crystal & symmetry & system & method & remark & result \\
\hline
gas-phase reaction Zr(NHMe)(OMe)3 → ZrH(OMe)3 + HN=CH2 & - & - & ωB97M(2)//PBE0-D3(BJ) & not checked against measurements & reaction enthalpy at 298 K 195.7 kJ mol⁻¹ \\
gas-phase reaction Al(GeH3)Cl2 → AlCl2 + GeH3 & - & - & a collision-limit estimate on PBE0-D3(BJ) & not checked against measurements & maximum possible log10 k∞ at 200 °C, k∞ in s⁻¹ -13.7; maximum possible log10 k∞ at 300 °C, k∞ in s⁻¹ -8.3; maximum possible log10 k∞ at 400 °C, k∞ in s⁻¹ -4.6 \\
gas-phase dissociative ionization e⁻ + EtCHO → CH2CH2CHO⁺ (much stretched) + H + 2 e⁻ & - & parent molecule: propanal & r2SCAN-D4//ωB97X-D3(BJ) & DFT may falsely share the charge between the ion's pieces & thermochemical threshold E$_{th}$(0 K) 12.29 eV \\
Al$_2$O$_3$ film on the GaN(0001) substrate & - & Ga atom (bonded to 3 N at 1.99 to 2.03 Å and 1 Al at 2.69 Å; 1.6 Å from the defect's centre; 0.7 Å into the GaN from the interface at the Ga face (0001) of GaN) at an O vacancy (charge 0; 0.8 Å into the amorphous Al2O3 from the interface at the Ga face (0001) of GaN) in a stack & r2SCAN ΔSCF on HSE06 geometries & atoms' shifts narrowly missed their lab check; one small model of the interface; the glass has partly ordered & Ga 2p BE shift vs. the same atom without the defect -0.49 eV \\
ligand exchange between AlCl3 and SiH3N(CH3)2 to give Al(N(CH3)2)Cl2 and SiH3Cl in the gas phase & - & - & r2SCAN-D4//ωB97X-D3(BJ) & not checked against measurements & enthalpy of reaction at 298 K 9.9 kJ mol⁻¹ \\
gas-phase dissociation SiH2(SiMe3) → SiH(SiMe3) + H & - & - & r2SCAN-D4//ωB97X-D3(BJ) & not checked against measurements & bond dissociation energy at 0 K 3.39 eV \\
interstitial H in amorphous In-Ga-Zn oxide (In:Ga:Zn = 2:1:2) & - & mean over sites, Fermi level at the conduction band minimum, against ½H2 & DD-PBE0 & a learned potential made the glass; not checked against measurements & energy required to form the defect in charge state +1 -0.60 eV; formation energy E$_f$ of the -1 charge state (-1 state restricted to the hydride) 0.79 eV \\
the reaction MoCp2* → Mo(cyclo[CCHCHCHCH])(Cp)* + H* on Mo(321) & - & - & rev-vdW-DF2 & this method puts whole depositions too far uphill & reaction energy relative to isolated adsorbed species, without coadsorbate interactions -0.58 eV \\
Al/Nb co-substituted ZrO$_2$ (monoclinic, P21/c) with cation fractions of 12.5% and 12.5%, respectively & - & zero stress, one Zr$_{24}$Al$_4$Nb$_4$O$_{64}$ special quasirandom structure (SQS) & r2SCAN+rVV10 & - & mean q$_B$(Al) 2.60 e; mean q$_B$(Zr) 2.68 e; mean q$_B$(Nb) 2.87 e; mean q$_B$(O) -1.35 e \\
wurtzite gallium nitride & P6$_3$mc, #186 & Fe interstitial, dopant-favourable growth limit, μ_Fe − μ_Fe(elemental) = -0.09 eV & r2SCAN with HSE06 band edges & a lower state may be missing; an unsure finite-size correction; not checked against measurements & formation energy in the +3 charge state with the Fermi level at the valence band maximum 1.20 eV \\
gaseous InMe(NHtBu) & - & name: (tert-butylamido)(methyl)indium & binary-encounter-Bethe (BEB) theory on Hartree-Fock orbitals with an ωB97M-V threshold & not checked against measurements & total ionization cross section at an incident electron energy of 50 eV 19.0 Å²; total ionization cross section at an incident electron energy of 70 eV 20.1 Å²; total ionization cross section at an incident electron energy of 100 eV 19.7 Å²; total ionization cross section at an incident electron energy of 200 eV 15.7 Å²; total ionization cross section at an incident electron energy of 500 eV 9.37 Å²; total ionization cross section at an incident electron energy of 1000 eV 5.73 Å² \\
a-Al$_2$O$_3$ with F coverage of 7.2 nm⁻² & - & surface O atom (bonded to 3 Al, and to Ga of the adsorbate; 2.0 Å below the adsorbate-free surface's top heavy atom) beside intact adsorbed GaMe3, areal coverage of 0.90 per square nanometer & r2SCAN on r2SCAN+rVV10 geometries & one small patch, and a learned potential made the glass; the surface is metastable, as it has a lower form; at best metastable, as a reacted form is lower; a bond of the surface opens & Bader effective charge of oxygen in the ground state -1.64 e; QTAIM charge of O in the presence of the core hole, including the hole's charge -0.96 e \\
Lu2Au & Pnma & r2SCAN structure, axes b < a < c & LAK & - & ρ₀λ product along a (constant mean free path approximation) 47.8 ×10⁻¹⁶ Ω m²; (ρ₀λ)_b, constant mean free path 25.4 ×10⁻¹⁶ Ω m²; resistivity–mean free path product for transport along c, constant-λ approximation 38.5 ×10⁻¹⁶ Ω m²; ρ×λ figure of merit (constant mean free path, from the isotropic average of the conductivity tensor) 34.8 ×10⁻¹⁶ Ω m² \\
amorphous In-Ga-Zn oxide (In:Ga:Zn = 2:2:1) & - & O atom (bonded to 2 In and 1 Ga; 2.20 Å from the defect) at interstitial H (charge -1; as H on metal; nearest metals Ga at 1.8 Å, In at 1.9 Å, Ga at 2.8 Å, In at 3.1 Å and In at 3.3 Å) & HSE06 on r2SCAN geometries & such values missed their lab check; a learned potential made the glass; usually not the lowest form at this charge & ¹⁷O quadrupole coupling C_Q (eQV_zz/h) 4.59 MHz \\
Si dangling bond back-bonded to two Si and one O near the SiO$_2$/Si(001) interface & - & 1.2 Å into the Si from interface 1, total charge 0, reaction: Si• + H2O → Si-OH + H & HISS & one path at one site in one model; the released atom ends up bonded, not free; an end point may not be fully relaxed; more than one step, with one saddle converged; not checked against measurements & E$_{TS}$ − E$_{FS}$ 1.38 eV \\
Al replacing Hf in the Pt(111)/m-HfO$_2$(010)/Pt(111) MIM stack & - & 7-fold O-coordinated site in m-HfO$_2$, 3.1 Å from the electrode's outermost plane at interface 1, 9.4×10¹³ cm⁻² & LAK & one site in one model; the defect moves or rebonds away from this site; run without spin & Bader electrons gained by the electrode from the defect -0.50; Bader charge of the Al atom 2.60 e \\
(NH$_2$ + H)/AlN(10$\bar{1}$0) (one Al-NH$_2$ bond per top Al, one N-H bond per top N) & - & Al atom (in AlBr2; bonded to 2 Br, and to 3 N of the surface) of the adsorbed product of the step N-H* + AlBr3 → N-AlBr2* + HBr, areal coverage of 1.08 per square nanometer & r2SCAN ΔSCF on r2SCAN+rVV10 geometries & its lab check passed, but had no case like this; its calibration, in a metal, may not carry over; the product may have lower forms & Al 2p3/2 BE (vs. E$_{vac}$ of the adsorbate-free surface, one-point calibration to experiment) 78.66 eV \\
EtSH adsorbed on bare Si0.5Ge0.5(100), with buckled dimers (p(2×2)) & - & molecular adsorbate, areal density 0.82 nm⁻² & RPBE-D3//r2SCAN+rVV10 & the same calculation in r2SCAN+rVV10 missed its lab check; one random arrangement of the alloy & adsorption energy (negative if bound) -1.10 eV \\
non-crystalline In–Ga–Zn oxide with [In]:[Ga]:[Zn] = 5:1:6 & - & Zn atom (bonded to 4 O; 3.29 Å from the defect) at an O vacancy holding two H (charge 0; as two H on metals; the missing O was bonded to 1 In and 3 Zn; nearest metals Zn at 1.9 Å, Zn at 1.9 Å, In at 2.1 Å, Zn at 2.2 Å and In at 3.6 Å) & r2SCAN meta-GGA & such values missed their lab check; a learned potential made the glass; the sign means little, as η is near 1 & nuclear quadrupole coupling constant C_Q of ⁶⁷Zn 12.3 MHz; electric-field-gradient (EFG) asymmetry η 0.95 \\
amorphous SiO2 with 4.1 OH per nm² & - & reaction (O)2HfCl2* + H2O → (O)2HfCl(OH)* + HCl (co-reactant's ligand exchange; following O-H* + HfCl4 → O-HfCl3* + HCl and then O-H* + O-HfCl3* → (O)2HfCl2* + HCl; the grafted Hf is bonded to two O and one OH of the surface), 1.45 nm² cell & ωB97M-V//r2SCAN+rVV10 & r2SCAN+rVV10 missed its lab check on barriers; no saddle was found; one patch of a glass that a learned potential made & activation energy from the adsorbed state 1.47 eV \\
La-doped HfO2/SiO2 on Si(001) & - & model's 6 O atoms bonded to two Hf and one Si in the amorphous HfO2 in a stack & PBEsol on HSE06 geometries & atoms' shifts narrowly missed their lab check; one small model of the interface; includes this model's interface dipole & mean O 1s core-electron binding energy (CEBE) shift in the initial-state picture, relative to the mean CEBE inside the amorphous SiO$_2$ atop the channel -0.38 eV; minimum initial-state O 1s core-level shift relative to the mean binding energy inside the amorphous SiO$_2$ on the top surface of the channel -0.56 eV; maximum initial-state O 1s core-level shift relative to the mean line inside the amorphous SiO$_2$ on the upper face of the channel -0.05 eV \\
wurtzite ZnO with silicon substituted on 4.17% of cation sites and a compensating cation-vacancy concentration of 4.17% of cation sites & - & zero stress, one Zn$_{44}$Si$_2$O$_{48}$ special quasirandom structure (SQS) & DFT-LDA & not checked against measurements & a-axis length 3.178 Å; lattice parameter c 5.135 Å \\
hafnium oxide & Pca2$_1$, #29 & missing Hf atom, spin state with total moment 0 μB for defect charge -2 and 1 μB for defect charge -3, metastable form of the defect at charge -2 & r2SCAN meta-GGA & a lower electronic state was found; one charge is never the lowest (negative U); from an extrapolated curve; such values missed their lab check & Franck–Condon relaxation energy in charge state -3 after a vertical transition from charge state -2 3.80 eV; Huang–Rhys factor S for relaxation in charge state -3 from the geometry of charge state -2 130 \\
wurtzite ZnO with Li on 16.7% of the cation sites and In on 16.7% of the cation sites & - & stress-free, one quasi-random Zn32Li8In8O48 cell & HSE06 hybrid DFT & not checked against measurements & ε$_⊥$^S (static, E ⊥ c) 9.07; static dielectric constant along c at fixed strain 14.13 \\
clean (111) surface of rhodium & - & surface Rh atom (bonded to 9 Rh, and to F of the adsorbate; level with the adsorbate-free surface's top heavy atom; one of 2 alike) beside intact adsorbed SF4, areal coverage of 1.01 per square nanometer & r2SCAN+rVV10 & - & minimum Rh–Rh bond length 2.64 Å; Rh-Rh bond length (max) 2.72 Å; distance from surface Rh to the bonded F atom of the adsorbate 2.23 Å \\
interstitial C defect in the near-interface region of a SiO$_2$/4H-SiC(11$\bar{2}$0) stack & - & 0.8 Å into the amorphous SiO2 from interface 1, bonded to 1 C + 1 O at charge +2, bonded to 1 C + 1 O + 1 Si at charge 0 & HSE06 hybrid DFT & one site in one model; this method missed its lab check; includes rebonding & ΔQ (+2/0) 5.9 amu^½ Å \\
parallel-stacked bilayer BN (Ab Bc registry) & - & anion sites in capitals, lowest plane first, at a biaxial strain of +2% & rev-vdW-DF2 with spin-orbit coupling & not checked against measurements & theoretical band gap 4.33 eV \\
Σ5 (310)[001] symmetric tilt grain boundary in rock-salt TaC & - & - & LAK + Landauer transport & the same calculation in r2SCAN missed its lab check on pure metals' clean boundaries & specific resistance 3.67 fΩ m²; mean electron reflectance 78.9 %; Landauer conductance divided by cross-sectional area 0.2149 ×10¹⁵ S/m² \\
(111) surface of silicon with one F atop every top-layer Si atom & - & etch step F(g) → F (on the site's own Si), with none of the surface's bonds parted (the first reaction of F• near the Si-Si back bond of (*Si)3SiF), 1.15 nm^2 surface supercell & r2SCAN+rVV10 & this method missed its lab check on barriers; another bond may react more easily; no saddle was found; semilocal DFT tends to lower or remove radicals' barriers & E$_a$ from the initial state of the path 0.00 eV \\
product adduct in the gas-phase ligand-exchange reaction of GaF$_3$ with SiH$_2$Cl$_2$ to give GaClF$_2$ and SiH$_2$ClF & - & singlet state & r2SCAN-D4//ωB97X-D3(BJ) & not checked against measurements & H − H(separated reactants) at 298 K -132.4 kJ mol⁻¹ \\
silicon–nitrogen bond rupture in a cluster model of polysilazane or hydrogen-rich nitride, SiH$_3$-NHSiH$_3$, on reaction with the HF$_2$⁻ anion in aqueous media & - & plus 3 explicit H2O, etchant conc. 1 M, proceeding associatively & LC-ωPBE-D3(BJ)/SMD//B3LYP-D4 & this method missed its lab check; the change with temperature is unreliable; ωB97M-V's Si-N barriers are far below those from measured etch rates & log10(k$_{Eyring}$/s⁻¹) per bond at 80 °C with 1 mol/L etchant 4.6 \\
reaction of adsorbed MoI with adsorbed H to give adsorbed Mo and adsorbed HI on the Si-terminated (110) surface of Mo$_3$Si & - & - & harmonic transition-state theory on rev-vdW-DF2 & this method missed its lab check on barriers; probably too high; no saddle, and the path may rise further & log10(k$_f$/s⁻¹) at 200 °C, per site at unit coverages -5.2; log10(k$_f$/s⁻¹) at 300 °C, per site at unit coverages -1.7; log10(k$_f$/s⁻¹) at 400 °C, per site at unit coverages 0.8; log10(k$_{rev}$/s⁻¹) at 300 °C, per site at unit coverages 12.4 \\